DFT results

PBEsol gives Ir substituting for Co in Co2NiAgAl4 [C2/m] (1 in 8) a density of electronic states g(E) within roughly 0.4 eV on either side of the Fermi level of 0.459 states/eV per atom.

PBEsol gives Ge-site Sb (Sb_Ge) in Hg2CuTi-type Mn₂CoGe (1 in 8) (remark: doubtful) a density of electronic states g(E) within roughly 0.4 eV on either side of the Fermi level of 0.770 states/eV per atom, a spin polarization P close to the Fermi level of 65.94 %, a total magnetic moment per cell of 25.01 μ_B and a largest local magnetic moment (spin contribution) of 2.699 μ_B.

LDA predicts that Au-site As (As_Au) in A15 V₃Au (1 in 8) (remark: doubtful: it includes the strain energy of another functional's geometry) has a substitution energy of -1.8 eV.

SOGGA gives Ta-site W (W_Ta) in barium metatantalate (BaTa₂O₆) [C2/m] (1 in 12) a calculated width of the largest electronic gap close to EF of 3.192 eV and a calculated energy gap between occupied and unoccupied states of 0.359 eV. Experiment gives undoped BaTa2O6 (orthorhombic) a band gap of 4.1 eV.

r2SCAN predicts that neutral antisite Ti on the La sublattice (Ti_La) in LaYTiO₅ [P1] (32-atom cell, from the pure elements) (remark: doubtful: the cell isn't fully relaxed) has a ΔEf of 1.4 eV.

PBEsol predicts that neutral antisite Al on the Ag sublattice (Al_Ag) (5-fold site) in Sr₂AuAg₃Al₄ [P4̄m2] (30-atom cell) has a density of electronic states g(E) within roughly 0.4 eV on either side of the Fermi level of 0.454 states/eV per atom.

r2SCAN gives AgTl₂CrCl₆ [C2/m] (remark: doubtful) a CBM effective mass of 0.78 m0.

PBEsol gives Ir-site Pt (Pt_Ir) in La₃IrO₇ [Cmcm] (1 in 4) a substitution energy of 0.5 eV.

DD-PBE0 gives SnGe2N4 [I-42d] a calculated width of the largest electronic gap close to EF of 2.552 eV and a calculated energy gap between occupied and unoccupied states of 2.552 eV.

HSE06 predicts that Sr2InReO6 [P21/c] has an E_f of -2.2 eV per atom.

LDA predicts that the neutral Co self-interstitial (Coᵢ) in Sc₆CoTe₂ [P6̄2m] (27-atom cell, from the pure elements) (remark: doubtful: it includes the strain energy of another functional's geometry) has a ΔEf of -0.1 eV.

HSE06 predicts that the (112̄0) CoCuAl₃ surface [R3m] (8.2 Å film) has a calculated band gap of 0.0 eV.